First-principles data

Crystal & Symmetry & System & Functional & Remark & Result & experiment \\
\hline
Ta2Si & I4/mcm & no spin & PBE & - & ΔE$_{f}$ -0.56 eV per atom & Ta2Si (I4/mcm): formation enthalpy = -29.3 kcal/mol (298 K) \\
CrBe$_{3}$ & P6$_{3}$/mmc & - & r²SCAN & - & net magnetization 0.00 μB per atom & - \\
Sr$_{2}$LaOsO$_{6}$ & P2$_{1}$/c & transition: Néel & r²SCAN fit to orders & - & Weiss constant from a fit to ordered spin states -193 K & - \\
ZnMnF$_{6}$ & R$\bar{3}$ & - & r²SCAN+U & - & ΔE$_{f}$ -2.58 eV per atom & - \\
SiHF$_{3}$ & Cmc2$_{1}$ & - & r²SCAN+rVV10 & - & ΔE$_{f}$ -2.55 eV per atom & - \\
Zr$_{2}$IBr$_{3}$ & P3m1 & gap: HSE06, wavelength: 589, thickness: 500 & r²SCAN+rVV10 & - & calculated E$_{P}$ at the smallest direct gap 0.09 eV & - \\
CsPdF$_{6}$ & R$\bar{3}$ & - & r²SCAN & - & net magnetization 0.12 μB per atom & - \\
NaBiGa2O6 & R3 & - & r²SCAN & - & density 6.86 g/cm3; E$_{compound}$ − E$_{competing}$ phases 75 meV/atom; crystal binding energy relative to isolated atoms 4.22 eV per atom & - \\
Ba$_{6}$PbGe$_{2}$ & P$\bar{6}$2m & - & HSE06 & - & calculated band gap 0.00 eV & - \\
NiHfS$_{2}$ & P3m1 & - & PBEsol & - & net magnetization 0.00 μB per atom & - \\
VMn$_{2}$Sb$_{3}$ & P6$_{3}$/mcm & - & r²SCAN & - & maximum local moment m$_{max}$ 3.95 Bohr magnetons; saturation magnetisation μ_0M_s 0.88 T; unsigned degree of spin polarisation at E$_{F}$ 45 %; energetic preference for ferromagnetism over the lowest-lying alternative ordering 42.5 meV per magnetic atom & - \\
LuBi(BO3)2 & R-3 & - & DD-r²SCANH with spin-orbit coupling & - & lowest direct band-to-band transition energy minus band gap in DD-r2SCANH 0.13 eV & - \\
RbOH & Cmc2$_{1}$ & - & r²SCAN+D3 & - & ΔE$_{f}$ -1.46 eV per atom & RbOH (P21/m): formation enthalpy = -98.9 kcal/mol (298 K) \\
Na$_{2}$PuF$_{6}$ & P$\bar{3}$ & - & r²SCAN & - & cell volume per atom 12.4 Å3/atom & - \\
Mn$_{2}$CuAu$_{3}$Al$_{2}$ & Pn$\bar{3}$m & - & PBE & - & density 10.86 g/cm3; E$_{compound}$ − E$_{competing}$ phases 52 meV/atom; crystal binding energy relative to isolated atoms 3.60 eV per atom; electronic DOS g(E$_{F}$) 0.39 per eV per atom & - \\
LuTeF & Pnma & - & r²SCAN+rVV10 & - & net magnetization 0.00 μB per atom & - \\
ZrZnAl$_{2}$ & P4/mmm & - & the RPA on formation and cohesion (on PBEsol's orbitals) & from hcp Zr & RPA formation energy -0.50 eV per atom & - \\
PbCd$_{4}$HfO$_{8}$ & P2/m & - & PET-OMAD & - & thermal pressure coefficient at 300 K from a machine-learning potential 4.91 MPa/K & - \\
Fe$_{3}$CoRh$_{2}$Si$_{2}$ & P$\bar{4}$m2 & - & r²SCAN & - & maximum local moment m$_{max}$ 3.15 Bohr magnetons; saturation magnetisation μ_0M_s 1.32 T; unsigned degree of spin polarisation at E$_{F}$ 94 %; energetic preference for ferromagnetism over the lowest-lying alternative ordering 70 meV per magnetic atom & - \\
MnSe$_{2}$O$_{7}$ & R$\bar{3}$ & - & r²SCAN+U & - & cell volume per atom 16.4 Å3/atom & - \\
Na2AgBr3 & P4/nmm & - & HSE06 & - & calculated smallest valence-to-conduction band separation at the same k-point 2.78 eV & - \\
YNiSi & P$\bar{6}$m2 & - & r²SCAN & - & ΔE$_{f}$ -0.81 eV per atom & - \\
Na$_{2}$Cu$_{3}$MgO$_{6}$ & P$\bar{1}$ & - & r²SCAN & - & net magnetization 0.00 μB per atom & - \\
K$_{2}$BaMnV$_{2}$O$_{8}$ & P$\bar{3}$m1 & - & r²SCAN+U & - & ΔE$_{f}$ -2.60 eV per atom & - \\
Ba$_{2}$AlTaO$_{6}$ & Fm$\bar{3}$m & - & HSE06 & - & calculated smallest valence-to-conduction band separation at the same k-point 5.18 eV & - \\
(H$_{3}$O)$_{2}$Sr(SO$_{4}$)$_{2}$ & P$\bar{3}$ & - & an optimally tuned hybrid with spin-orbit coupling & - & calculated band gap 10.38 eV & - \\
MnCrMoO$_{6}$ & P4$_{2}$nm & - & r²SCAN+U & - & net magnetization 0.78 μB per atom & - \\
Np$_{3}$Ir$_{3}$Ga$_{8}$ & C2/m & - & r²SCAN & - & ΔE$_{f}$ -0.64 eV per atom & - \\
Pa$_{2}$USi & I4/mcm & - & r²SCAN & - & ΔE$_{f}$ -0.30 eV per atom & - \\
LiFe$_{6}$PdN$_{2}$ & P4/mmm & - & r²SCAN & - & net magnetization 1.67 μB per atom & - \\
PrMo2Si2C & P4/mmm & - & r²SCAN & - & ΔE$_{f}$ -0.48 eV per atom & - \\
LaIrAs & I4$_{1}$md & - & r²SCAN & - & density 10.14 g/cm3; E$_{compound}$ − E$_{competing}$ phases 56 meV/atom; crystal binding energy relative to isolated atoms 5.81 eV per atom; electronic DOS g(E$_{F}$) 0.52 per eV per atom & - \\